Computed values

compound & symmetry & functional & result \\
\hline
Zn$_{4}$SeS$_{3}$ & P$\bar{4}$3m, no. 215 & r²SCAN & K/G 2.19; longitudinal sound velocity 5.19 km s⁻¹; shear sound velocity 2.77 km s⁻¹; Debye sound velocity v$_{D}$ 3.09 km s⁻¹; Debye temperature (Θ$_{D}$) 337 K; minimum phonon thermal conductivity 0.80 W m-1 K-1 \\
NaAuH$_{2}$ & R$\bar{3}$m, no. 166 & r²SCAN & m$_{e}$* 0.29 m₀ \\
CuSeS & P2$_{1}$3, no. 198 & r²SCAN & Drude plasma frequency 3.95 eV; rms electron group velocity at E$_{F}$ 4.41 ×10⁵ m/s; ρ$_{0}$ × λ 14.3 ×10⁻¹⁶ Ω m² \\
Pt$_{2}$AsTe & P$\bar{6}$m2, no. 187 & r²SCAN & cell volume per atom 20 Å³ per atom \\